compound & functional & remark & thermochemical threshold energy at 0 K [eV] \\
\hline
dissociative electron ionisation of an isolated AsH(SiH$_{3}$) molecule into AsH⁺, neutral SiH$_{3}$ and 2 outgoing electrons & ωB97M-V//ωB97X-D3(BJ) & not checked against measurements & 12.05 \\
S atom elimination from MoO$_{2}$S upon gas-phase electron capture to leave the MoO$_{2}$⁻ anion & r2SCAN-D4//ωB97X-D3(BJ) & not checked against measurements & 2.42 \\
gas-phase dissociative electron attachment e⁻ + Ti(NMe2)(OH) → Ti(OH) + NMe2⁻ & ωB97M-V//ωB97X-D3(BJ) & not checked against measurements; a ground state's spin is unsure & 3.07 \\
gas-phase dissociative electron attachment e⁻ + TeH(OEt) → TeH⁻ + OEt & ωB97M-V//ωB97X-D3(BJ) & not checked against measurements; a structure keeps a stray imaginary mode & -0.05 \\